* hydroxylated α-Al2O3(0001) (15.3 bridging OH/nm²), Al atom (in AlCl2; bonded to 2 Cl, and to 3 O of the surface) of the adsorbed product of the step O-H* + AlCl3 → O-AlCl2* + HCl, surface coverage 0.73 nm⁻²: r2SCAN ΔSCF on r2SCAN+rVV10 geometries (remark: its lab check passed, but had no case like this; its calibration, in a metal, may not carry over; the product may have lower forms) Al 2p3/2 core-level binding energy (CLBE, from the surface's pre-adsorption vacuum level, aligned to one measured peak) 78.68 eV